At the DFT-r2SCAN level, O-form phosphorus pentoxide shows a highest linear electro-optical (Pockels) coefficient of 1.52 pm/V, a maximum n³r of 5.70 pm/V and a maximum n³r/ε with ε along the applied field of 1.11 pm/V. At the DFT-r2SCAN level, zinc oxide shows a highest linear electro-optical (Pockels) coefficient of 4.06 pm/V, a maximum n³r of 37.7 pm/V and a maximum n³r/ε with ε along the applied field of 3.89 pm/V. At the DFT-r2SCAN level, Be2Si2AsP3 (C2) shows a highest linear electro-optical (Pockels) coefficient of 0.95 pm/V, a maximum n³r of 25.6 pm/V and a maximum n³r/ε with ε along the applied field of 2.54 pm/V. At the DFT-r2SCAN level, ZnBiO3 (R3) shows a highest linear electro-optical (Pockels) coefficient of 7.92 pm/V, a maximum n³r of 129 pm/V and a maximum n³r/ε with ε along the applied field of 4.45 pm/V. According to DFT-r2SCAN, LaCa2SbO6 (Pc) has a highest linear electro-optical (Pockels) coefficient of 2.41 pm/V, a maximum n³r of 18.0 pm/V and a maximum n³r/ε with ε along the applied field of 0.99 pm/V. According to DFT-r2SCAN, BaSrZn2O2Te2 (P3m1) has a highest linear electro-optical (Pockels) coefficient of 3.13 pm/V, a maximum n³r of 30.3 pm/V and a maximum n³r/ε with ε along the applied field of 3.32 pm/V. At the DFT-r2SCAN level, IrSbS (Pca21) shows a highest linear electro-optical (Pockels) coefficient of 0.60 pm/V, a maximum n³r of 32.5 pm/V and a maximum n³r/ε with ε along the applied field of 1.75 pm/V. At the DFT-r2SCAN level, ammonium beryllium phosphate (Pna21) shows a highest linear electro-optical (Pockels) coefficient of 0.92 pm/V, a maximum n³r of 3.64 pm/V and a maximum n³r/ε with ε along the applied field of 0.59 pm/V.